compound  symmetry  case  theory  remark  result  observed
Bi3CuGe6O18  P1  -  r2SCANh  -  calculated electronic band gap 1.88 eV  -
Cs2AgScCl6  Fm-3m  (111) surface  HSE06, as a correction to r2SCAN+rVV10  about 0.8 eV less on a face of like energy  HSE06 ionization potential 7.02 eV; HSE06 electron affinity 2.13 eV  -
cubic Cs₂HgTe  No. 225  -  r2SCAN  -  magnetization M 0.00 μB per atom  -
monoclinic YVW₂O₈  No. 13  -  r2SCAN+U  -  atomic volume 11.9 A^3/atom  -
hexagonal ZrNiIr  No. 194  (112̄0)-oriented surface  RPBE  -  energy of oxygen adsorption with the revised Perdew–Burke–Ernzerhof (RPBE) functional -1.84 eV; energy of carbon adsorption with the revised Perdew–Burke–Ernzerhof (RPBE) functional 1.55 eV; RPBE adsorption energy difference E_ads(C) − E_ads(O) 3.383 eV  -
trigonal Hf₃TiIn₂C₂  No. 156  -  r2SCAN  -  D_calc 10.23 g/cm3; decomposition energy (negative if stable) 16 meV per atom; E_coh 6.27 eV/atom; DOS at the Fermi level 0.25 per eV per atom  -
triclinic YMg₃V₄O₁₂  No. 1  -  r2SCAN  -  atomic volume 9.9 A^3/atom  -
cubic Sm₃GaC  No. 221  (100)-oriented surface  r2SCAN  -  non-dissociative N₂ adsorption energy with the r2SCAN functional -1.58 eV  -
Gd3Ta12SbO36  Cm  -  r2SCAN  the magnetic order is undecided  magnetization M 0.13 μB per atom  -
triclinic BiGa₁₇O₁₈(AsO₄)₆  No. 1  -  r2SCANh  -  atomic volume 11.7 A^3/atom  -
trigonal GeAs₄Se₇  No. 164  -  vdW-DF-cx  -  atomic volume 22.4 A^3/atom  -
orthorhombic K₂AgVS₄  No. 70  (001)-oriented surface  r2SCAN  -  ionisation energy 4.81 eV  -
orthorhombic Ca₄Au₃Ga  No. 25  -  r2SCAN  -  magnetization M 0.00 μB per atom  -
KRuO4  I41/a  -  HSE06  -  calculated lowest direct bandgap 1.79 eV; D_calc 3.20 g/cm3; decomposition energy (negative if stable) 24 meV per atom  density 3.32 g/cm³
monoclinic V₅C₂  No. 15  (310)-oriented surface  r2SCAN  -  specific surface energy 2.93 J m-2  -
orthorhombic TaNiSi  No. 62  (210)-oriented surface  RPBE  on (210), next to Si and Ta  RPBE energy barrier for N₂ dissociation from the molecularly adsorbed state 1.45 eV; DFT-RPBE N₂ dissociation barrier starting from the gas-phase molecule 0.92 eV; transition-state energy ETS for dissociative adsorption of N₂ with the RPBE functional 0.92 eV  -